HSE06+D3 gives a sheet of InGaS2Se [Cmc21] (2 layers) an energy of cleavage of 0.23 J/m^2.

r²SCAN gives substitutional As on the Ge site (next to 2 Ge, 3 Mo, 3 Si and 2 W) in WMoSiGe3 [Amm2, No. 38] (1 in every 18 substituted) an a-axis lattice constant of 4.657 Å, a lattice parameter b of 4.662 Å, a c-axis lattice parameter of 8.105 Å, a doped-site bond distance d_avg, averaged over the 10 nearest neighbours of 2.710 Å and an atomic volume change ΔΩ/Ω0 of 0.223 %.

PBEsol gives substitutional W on the Nb site in β-Nb2C (1 in every 18 substituted) a substitutional energy of 0.37 eV.

MACE-MPA-0+D3(BJ) (machine-learned potential) predicts that TiSiO4 [P-42_1m, No. 113] has a V/N of 9.1 Å3/atom.

MS1 predicts that the WPd2Ag (110) surface [P4/mmm, No. 123] (film 7.9 angstroms in thickness) has an electron work function of 4.45 eV.

r2SCAN-L gives substitutional Hg on the Zn site in Mg2LaZn3 [P6/mmm, No. 191] (1 in every 18 substituted) a DOS near EF (about ±0.4 eV) of 0.448 states/eV per atom.

HSE06 gives the (10-10) surface of Sc2GeSe [R-3m] (6.6 Å film) a calculated bandgap energy of 0.00 eV.

r²SCAN gives the CuIn2AsS2 (100) surface [I-4m2, No. 119] (film 6.1 angstroms in thickness) a γ_surf of 0.60 J/m^2.